1. isolated aluminum adatom on the (111) surface of copper subjected to 1.5% tensile biaxial strain: DFT (PBEsol) (remark: not checked against measurements) hopping diffusion barrier in the easiest direction 0.047 eV